Calculated properties

c-indium(III) oxide, pair made of magnesium on the indium site and magnesium on the indium site, lowest-energy configuration for each charge state / HSE06 (remark: the pair may not be bound; not checked against measurements) / ΔV_rel (q = -2, EF = EV): -6.2 Å^3 / V_rel (q = -2, EF = CBM): -18.1 Å^3 / lower bound over defect orientations of the formation energy change per unit tensile biaxial strain in the (001) plane, charge -2, Fermi level at VBM: 65 meV/% / max. slope of formation energy vs. (001) biaxial tensile strain across orientational variants of the defect, q = -2, EF = VBM: 70 meV/% / minimum ∂E_form/∂ε over orientations, uniaxial tension along [110] with lateral relaxation, charge state -2, Fermi level at Ev: 17 meV/% / max. dE_f/dε over orientations (uniaxial stress ∥ [110], tensile ε > 0, q = -2, EF = E_VBM): 29 meV/%
In-Zn-O in the amorphous phase (In:Zn at. ratio 1:3), O atom (bonded to 2 In and 1 Zn; 2.75 Å from the defect) at interstitial H (charge -1; as H on metal; nearest metals Zn at 1.6 Å, In at 1.9 Å, Zn at 2.7 Å, Zn at 3.0 Å and Zn at 3.1 Å) / LAK on r2SCAN geometries (remark: such values missed their lab check; a learned potential made the glass; usually not the lowest form at this charge) / ¹⁷O C_Q: 4.46 MHz
hydroxylated monoclinic HfO₂ (1̄11) with terminal OH, bridging OH and H₂O densities of 2.3, 2.3 and 2.3 nm⁻² respectively, reaction O-H* + AlCl3 → O-AlCl2* + HCl (first ligand exchange), computational cell spanning 1.31 nm^2 / transition-state theory on HSE06-D3(BJ)//r2SCAN+rVV10 (remark: r2SCAN+rVV10 missed its lab check on barriers; other bonds change too; the products lie above the transition state) / log10 of the first-order rate constant in s⁻¹ for barrier crossing from the adsorbed state at 100 °C: 3.7 / log10 of the first-order rate constant in s⁻¹ for barrier crossing from the adsorbed state at 200 °C: 5.6 / log10 of the first-order rate constant in s⁻¹ for barrier crossing from the adsorbed state at 300 °C: 6.9 / log10 of the first-order rate constant in s⁻¹ for barrier crossing from the adsorbed state at 400 °C: 7.8
otherwise H-covered Ge(110), band of the antisymmetric Ge-B stretch of BH2 bonded to two Ge (mixed with the motion of the slab's own bonds; one mode per cell) at the reacting site after the step B2H6(g) → BH3* + BH3(g) (at two bonded surface atoms (bare Ge and bare Ge)), 1.4 nm² cell / PBEsol (remark: the product may have lower forms) / ν̃_harm: 308 cm-1
vacancy on the P site near the interface of Al₂O₃ and In-terminated InP (001), 2.0 Å into the InP from interface 1, the upper cation-terminated (001) face of InP against Al2O3, at a site bonded to 4 In, Fermi level at the VBM of InP, against black P / HSE06 (remark: one site in one model; includes a wider rearrangement of the stack; not converged with the cell's size; not checked against measurements) / ΔHf (q = -1): 3.19 eV
adsorbed COOH on Ru(0001) with preadsorbed CH₂CHCH₂ at 2.9 per nm², periodic surface cell of 1.02 square nanometres / rev-vdW-DF2 (remark: this method missed its lab check on clean surfaces) / ΔEf (vs. H₂O(g), CH₄(g), H₂(g)): 0.96 eV / adsorption energy relative to that on the clean surface (positive = destabilized): -0.05 eV
C_O-H complex near the a-HfO₂/a-InGa₃Zn₂O₈ interface, d_int = 6.8 Å (in a-InGa₃Zn₂O₈, from interface #2) / HSE06 (remark: one site in one model; the passivant doesn't stay bonded at the defect) / net spin magnetic moment in charge state +7: 0.00 Bohr magnetons
the transition state of the gas-phase ligand exchange SnH2(CH3)2 + BH3 → SnH3(CH3) + BH2CH3, singlet path / ωB97X-D3(BJ) / imag. freq. (abs. value): 294 cm-1 / bond length d_Sn–B of the additional bond between the two reacting species: 2.66 Å / Mayer bond order (MBO) of the additional Sn–B bond linking the reactants: 0.18 / Hirshfeld partial charge summed over the first reactant's atoms: 0.24 e